Crystal	Symmetry	System	Theory	E_f [eV per atom]
Ag2ZnSiS4	I-4, No. 82	-	r²SCAN+rVV10	-0.60
PtGa2	I41/acd, No. 142	-	DFT (PBEsol)	-0.54
BaCuFeF6	P212121, No. 19	-	r²SCAN+U	-2.86
Li2PdS2	Immm, No. 71	-	r2SCAN meta-GGA	-1.00
molybdenum pentoxide	C2/m, No. 12	-	r²SCAN+U	-1.93
CuPd2F6	P21/c	-	r2SCAN meta-GGA	-1.53
Ga2MoO6	P63/mmc	-	r2SCAN meta-GGA	-1.95
BaSrAlNbO6	F-43m, No. 216	-	r2SCAN meta-GGA	-3.25
MgSi2Se5	P21, No. 4	-	r²SCAN+rVV10	-0.72
HfMo2Mn	P1, No. 1	-	r2SCAN meta-GGA	-0.07
V4CrB4	I4/mmm, No. 139	-	r2SCAN meta-GGA	-0.74
CdMn3Ti2O8	Imm2, No. 44	-	r²SCAN+U	-2.46
Ti5Ta5N8	P63/mmc, No. 194	-	r2SCAN meta-GGA	-1.53
V4MnFe3	P4/mmm, No. 123	-	r2SCAN meta-GGA	-0.11
C14H6N6Se	P21, No. 4	-	r²SCAN+D4	0.16
Ta4Si	Ccce	-	r2SCAN meta-GGA	-0.29
NiCu6Sn	C2/m, No. 12	-	r2SCAN meta-GGA	-0.03
GaHf3N5	C2/m, No. 12	-	r2SCAN meta-GGA	-1.57
W4CrFePtCu	P21/m, No. 11	-	r2SCAN meta-GGA	0.00
Mg3Au2Al5	Cm, No. 8	-	r2SCAN meta-GGA	-0.24
BaCr2Te4	P21/m, No. 11	-	r2SCAN meta-GGA	-0.91
CrRuSbO7	C2, No. 5	-	r²SCAN+U+rVV10	-1.51
CuZnVO4	R3, No. 146	-	r²SCAN+U+rVV10	-1.77
Gd2SnO4	P21/c, No. 14	-	r²SCAN+rVV10	-3.10
NaLiTi2H2F12	P1, No. 1	-	r²SCAN0	-3.18
TmCrGe	Amm2, No. 38	-	r2SCAN meta-GGA	-0.64
Bi2ZnZrO6	Pc, No. 7	-	r²SCAN+rVV10	-2.04
Ni2HfO4	P1, No. 1	-	r²SCAN+U	-2.29
Fe8Ti3O16	P-1, No. 2	-	r²SCAN+U	-2.06
VAu	P4/mmm, No. 123	-	r2SCAN meta-GGA	-0.12
TaWTe5	C2/m	no spin	r²SCAN+rVV10	-0.22
CuIrO3	P-1, No. 2	-	r2SCAN meta-GGA	-0.82